First-principles data

NbSeF2 [P4/mmm] was studied in DFT (PBEsol), where its elastic stiffness constant C13 equals 20.61 GPa, its elastic stiffness constant C33 equals 313.2 GPa, its elastic stiffness constant C44 equals 25.77 GPa, its Poisson's ratio ν_H in the Hill approximation equals 0.316, its polycrystalline longitudinal elastic wave velocity v_l equals 6.076 km s⁻¹ and its polycrystalline shear wave velocity equals 3.149 km s⁻¹.
ZnSiN2 [P3m1] was studied in DFT (PBEsol), where its elastic stiffness constant C13 equals 90.84 GPa, its elastic stiffness constant C33 equals 401.6 GPa, its elastic stiffness constant C44 equals 73.00 GPa, its Poisson's ratio ν_H in the Hill approximation equals 0.281, its polycrystalline longitudinal elastic wave velocity v_l equals 8.006 km s⁻¹ and its polycrystalline shear wave velocity equals 4.421 km s⁻¹.
Cd4Zn2S3Se3 [P3m1] was studied in DFT (PBEsol), where its elastic stiffness constant C13 equals 42.32 GPa, its elastic stiffness constant C33 equals 107.4 GPa, its elastic stiffness constant C44 equals 16.53 GPa, its Poisson's ratio ν_H in the Hill approximation equals 0.355, its polycrystalline longitudinal elastic wave velocity v_l equals 4.058 km s⁻¹ and its polycrystalline shear wave velocity equals 1.925 km s⁻¹.
ordered Zr0.5Ti0.5PdSn [P-4m2] was studied in DFT (PBEsol), where its elastic stiffness constant C13 equals 100.5 GPa, its elastic stiffness constant C33 equals 195.7 GPa, its elastic stiffness constant C44 equals 63.07 GPa, its Poisson's ratio ν_H in the Hill approximation equals 0.312, its polycrystalline longitudinal elastic wave velocity v_l equals 5.066 km s⁻¹ and its polycrystalline shear wave velocity equals 2.651 km s⁻¹.
IrCu [P4/mmm] was studied in DFT (PBEsol), where its elastic stiffness constant C13 equals 227.4 GPa, its elastic stiffness constant C33 equals 266.6 GPa, its elastic stiffness constant C44 equals 117.4 GPa, its ħω_p (directional average) equals 7.515 eV, its ħω_p,ab equals 8.085 eV and its c-axis Drude plasma frequency equals 6.218 eV.
Within DFT (PBE), Ba3SeTe2 [P-6m2] is found to have an elastic stiffness constant C13 of 18.23 GPa, an elastic stiffness constant C33 of 60.82 GPa and an elastic stiffness constant C44 of 17.01 GPa.
Within DFT (PBE), TaRu2Co [P4/mmm] is found to have an elastic stiffness constant C13 of 222.2 GPa, an elastic stiffness constant C33 of 366.0 GPa, an elastic stiffness constant C44 of 175.9 GPa, a Poisson's ratio ν_H in the Hill approximation of 0.299, a polycrystalline longitudinal elastic wave velocity v_l of 5.726 km s⁻¹ and a polycrystalline shear wave velocity of 3.068 km s⁻¹.
ScSbSe2Te [R3m] was studied in PBE+D3(BJ), where its elastic stiffness constant C13 equals 19.15 GPa, its elastic stiffness constant C33 equals 52.73 GPa, its elastic stiffness constant C44 equals 19.95 GPa and its Poisson's ratio ν_H in the Hill approximation equals 0.252.
Within DFT (PBE), TiNbC2 [P4/mmm] is found to have an elastic stiffness constant C13 of 107.1 GPa, an elastic stiffness constant C33 of 632.6 GPa, an elastic stiffness constant C44 of 185.2 GPa, a ħω_p (directional average) of 5.848 eV, a ħω_p,ab of 5.787 eV and a c-axis Drude plasma frequency of 5.968 eV.
MoSeTe [R3m] was studied in PBE+D3(BJ), where its elastic stiffness constant C13 equals 20.86 GPa, its elastic stiffness constant C33 equals 60.77 GPa, its elastic stiffness constant C44 equals 23.89 GPa and its Poisson's ratio ν_H in the Hill approximation equals 0.216.
MgZn2Se3 [P3m1] was studied in DFT (PBEsol), where its elastic stiffness constant C13 equals 36.78 GPa, its elastic stiffness constant C33 equals 103.8 GPa, its elastic stiffness constant C44 equals 17.81 GPa, its Poisson's ratio ν_H in the Hill approximation equals 0.330, its polycrystalline longitudinal elastic wave velocity v_l equals 4.377 km s⁻¹ and its polycrystalline shear wave velocity equals 2.203 km s⁻¹.
GeSe2 [P-3m1] was studied in vdW-DF-cx, where its elastic stiffness constant C13 equals 32.49 GPa, its elastic stiffness constant C33 equals 35.33 GPa, its elastic stiffness constant C44 equals 13.90 GPa and its Poisson's ratio ν_H in the Hill approximation equals 0.301.
HgCd3S3Se [P3m1] was studied in DFT (PBEsol), where its elastic stiffness constant C13 equals 42.83 GPa, its elastic stiffness constant C33 equals 90.84 GPa, its elastic stiffness constant C44 equals 13.67 GPa, its Poisson's ratio ν_H in the Hill approximation equals 0.373, its polycrystalline longitudinal elastic wave velocity v_l equals 3.737 km s⁻¹ and its polycrystalline shear wave velocity equals 1.680 km s⁻¹.
Within DFT (PBEsol), Pd3Cu [I4/mmm] is found to have an elastic stiffness constant C13 of 169.2 GPa, an elastic stiffness constant C33 of 241.3 GPa, an elastic stiffness constant C44 of 87.79 GPa, a Poisson's ratio ν_H in the Hill approximation of 0.367, a polycrystalline longitudinal elastic wave velocity v_l of 4.853 km s⁻¹ and a polycrystalline shear wave velocity of 2.225 km s⁻¹.
Cd2Zn2S3Se [P3m1] was studied in DFT (PBEsol), where its elastic stiffness constant C13 equals 44.81 GPa, its elastic stiffness constant C33 equals 119.2 GPa, its elastic stiffness constant C44 equals 18.22 GPa, its Poisson's ratio ν_H in the Hill approximation equals 0.348, its polycrystalline longitudinal elastic wave velocity v_l equals 4.418 km s⁻¹ and its polycrystalline shear wave velocity equals 2.134 km s⁻¹.
Within GFN1-xTB (tight binding), ordered Ge0.2Si0.8C [R3m] is found to have an elastic stiffness constant C13 of 84.06 GPa, an elastic stiffness constant C33 of 422.6 GPa and an elastic stiffness constant C44 of 116.0 GPa.
ordered Ga0.5Al0.5Sb0.5As0.5 [R3m] was studied in DFT-LDA, where its elastic stiffness constant C13 equals 31.35 GPa, its elastic stiffness constant C33 equals 129.1 GPa, its elastic stiffness constant C44 equals 33.17 GPa, its Poisson's ratio ν_H in the Hill approximation equals 0.252, its estimated Vickers hardness (empirical correlation) equals 5.759 GPa and its polycrystalline longitudinal elastic wave velocity v_l equals 4.864 km s⁻¹.
Within DFT-LDA, AlBNAs [P-6m2] is found to have an elastic stiffness constant C13 of 6.26 GPa, an elastic stiffness constant C33 of 34.34 GPa and an elastic stiffness constant C44 of 9.49 GPa.
HgBi2 [P6/mmm] was studied in DFT (PBE), where its elastic stiffness constant C13 equals 20.00 GPa, its elastic stiffness constant C33 equals 91.99 GPa, its elastic stiffness constant C44 equals 8.32 GPa, its ħω_p (directional average) equals 7.243 eV, its ħω_p,ab equals 6.774 eV and its c-axis Drude plasma frequency equals 8.101 eV.
In3ScN4 [P3m1] was studied in r2SCAN meta-GGA, where its elastic stiffness constant C13 equals 99.55 GPa, its elastic stiffness constant C33 equals 199.6 GPa, its elastic stiffness constant C44 equals 51.47 GPa, its Poisson's ratio ν_H in the Hill approximation equals 0.331, its polycrystalline longitudinal elastic wave velocity v_l equals 5.950 km s⁻¹ and its polycrystalline shear wave velocity equals 2.989 km s⁻¹.
Within PBE+D4, ordered Zn0.5Hg0.5S [P-4m2] is found to have an elastic stiffness constant C13 of 58.51 GPa, an elastic stiffness constant C33 of 85.82 GPa, an elastic stiffness constant C44 of 29.76 GPa, a Poisson's ratio ν_H in the Hill approximation of 0.356, a polycrystalline longitudinal elastic wave velocity v_l of 3.944 km s⁻¹ and a polycrystalline shear wave velocity of 1.865 km s⁻¹.
ZrOS [P3m1] was studied in vdW-DF, where its elastic stiffness constant C13 equals 15.61 GPa, its elastic stiffness constant C33 equals 25.49 GPa and its elastic stiffness constant C44 equals 6.14 GPa.
Ga2AlAs3 [P3m1] was studied in PBEsol+D3, where its elastic stiffness constant C13 equals 36.69 GPa, its elastic stiffness constant C33 equals 144.9 GPa and its elastic stiffness constant C44 equals 36.56 GPa.
Tl3I2Br [P-6m2] was studied in DFT (PBE), where its elastic stiffness constant C13 equals 11.92 GPa, its elastic stiffness constant C33 equals 25.98 GPa and its elastic stiffness constant C44 equals 8.33 GPa.